tetragonal Mn2CoNi (110) surface [P4/mmm], 6.1 Å film by PBEsol → surface energy 2.4 J/m²
NiAs-type TiS (10-10) surface, 13.8 Å film by PBEsol (remark: doubtful: it includes the strain energy of another functional's geometry) → surface energy 1.3 J/m²
orthorhombic InGa2As3 (010) surface [Imm2], 6.2 Å film by SCAN (remark: doubtful: it includes the strain energy of another functional's geometry) → surface energy 0.7 J/m²
orthorhombic TaPtAl2 (010) surface [Pmc21], 11.3 Å film by PBEsol → surface energy 2.5 J/m²
orthorhombic WGeSi (001) surface [Cmcm], 4.6 Å film by LDA → surface energy 2.2 J/m²
3R-CuInO2 (10-10) surface, 3.8 Å film by LDA (remark: doubtful: it includes the strain energy of another functional's geometry) → surface energy 1.4 J/m²
orthorhombic Zr2NbN3 (010) surface [Immm], 9.1 Å film by PBEsol (remark: doubtful: it includes the strain energy of another functional's geometry) → surface energy 1.7 J/m²
tetragonal YScN2 (110) surface [P4/mmm], 4.7 Å film by r²SCAN (remark: doubtful: it includes the strain energy of another functional's geometry) → surface energy 1.0 J/m²
fcc Ir [Fm-3m], (001) surface, 15.3 Å film by PBE (remark: doubtful: it includes the strain energy of another functional's geometry) → surface energy 2.9 J/m²
monoclinic InGa4P5 (010) surface [Cm], 7.8 Å film by r²SCAN → surface energy 0.8 J/m²
orthorhombic WNbO4 (010) surface [Cmmm], 10.6 Å film by PBEsol → surface energy 1.3 J/m²
wurtzite ZnO (10-10) surface [P63mc], 11.4 Å film by PBE → surface energy 0.8 J/m²
Y2CO [R-3m], (10-10) surface, 4.0 Å film by PBEsol → surface energy 1.8 J/m²
rhombohedral Pb2SeTe (11-20) surface [R-3m], 4.5 Å film by PBE → surface energy 0.2 J/m²
wurtzite CdS (11-20) surface [P63mc], 6.3 Å film by MACE-MPA-0 (machine-learned potential) → surface energy 0.3 J/m²
cubic AlN (001) surface [Fm-3m], 8.1 Å film by PBE → surface energy 1.3 J/m²
monoclinic PdNiGe2 (010) surface [P21/m], 5.2 Å film by PBEsol → surface energy 1.4 J/m²
alpha-PbO2-type GeO2 (001) surface, 7.2 Å film by RPBE (remark: doubtful: it includes the strain energy of another functional's geometry) → surface energy 1.0 J/m²
trigonal Ge6SiC (11-20) surface [P3m1], 7.6 Å film by PBEsol → surface energy 0.8 J/m²
InGa4 [P4/nbm], (100) surface, 5.7 Å film by PBEsol → surface energy 0.7 J/m²
orthorhombic Cu2GeSe3 (100) surface [Imm2], 4.0 Å film by r²SCAN → surface energy 0.3 J/m²
fcc Pd (110) surface, 12.3 Å film by PET-MAD-S 1.6 (machine-learned potential) → surface energy 1.8 J/m²; vs experiment: Pd (fcc, Fm-3m): mean surface energy 2.1 J/m²
cubic ZrB12 (001) surface [Fm-3m], 7.4 Å film by PBE (remark: doubtful: it includes the strain energy of another functional's geometry) → surface energy 3.8 J/m²
orthorhombic TaNb2C3 (001) surface [Immm], 19.0 Å film by PBE → surface energy 3.0 J/m²
orthorhombic Ti2NbN3 (010) surface [Immm], 4.3 Å film by PBE → surface energy 1.2 J/m²
trigonal ScCuTe2 (11-20) surface [P3m1], 6.4 Å film by PBE → surface energy 0.4 J/m²
rhombohedral Ga (0001) surface [R-3m], 18.4 Å film by PBEsol → surface energy 0.8 J/m²; vs experiment: Ga (Cmce): mean surface energy 0.77 J/m² (293 K)
hcp Hf [P63/mmc], (10-10) surface, 10.9 Å film by r²SCAN → surface energy 2.1 J/m²
orthorhombic Ge2N2O (010) surface [Cmc21], 5.8 Å film by WC (remark: doubtful: it includes the strain energy of another functional's geometry) → surface energy 1.6 J/m²
layered LiTiO2 (11-20) surface [R-3m], 8.6 Å film by PBEsol → surface energy 1.7 J/m²
rock-salt MgO (001) surface, 12.6 Å film by WC (remark: doubtful: it includes the strain energy of another functional's geometry) → surface energy 1.0 J/m²; vs experiment: surface energy 1.15 J/m² (single crystal, (001) face, 298 K, in air, cleavage)
orthorhombic Pb3SSe2 (001) surface [Immm], 6.5 Å film by r²SCAN (remark: doubtful: it includes the strain energy of another functional's geometry) → surface energy 0.6 J/m²